Calculations on trigonal Co3GeSi5 (space group #164) with r2SCAN, for the best-conducting or the mean polarisation (remark: above a zero of ε1 at 1.89 eV that is too damped to count) yield a lowest plasmon energy for the electric field along the most conductive direction or averaged over directions of 21.89 eV. Calculations on Al2SiO5 (space group I41/amd) with r2SCAN meta-GGA yield a net magnetic moment μ of 0.00 μB/atom. Calculations on orthorhombic La3InPo6 (space group #36) (temperature: 900, bands: hse06, carriers: holes, doping: 19) with AMSET without the carriers' screening of phonons (r2SCAN's bands fitted to HSE06's, with spin-orbit coupling) yield a p-type carrier mobility at 900 K computed with AMSET of 15 cm2/V·s, a μ_h (AMSET, 900 K, second-best axis) of 10 cm2/V·s, a polar optical phonon (POP) fraction of intrinsic hole scattering at 900 K of 95 %, a polar optical phonon scattering rate of holes in the pure crystal at 900 K of 182.7 per ps, a hole mobility at p = 10¹⁹ cm⁻³ and 900 K (AMSET) of 14 cm2/V·s and an AMSET electrical conductivity at 900 K for a hole concentration of 10¹⁹ cm⁻³ of 26 S/cm. Calculations on NdGdO3 (space group Pna21) with r2SCAN meta-GGA yield a frequency of the lowest-lying optic mode at the zone centre of 65 1/cm.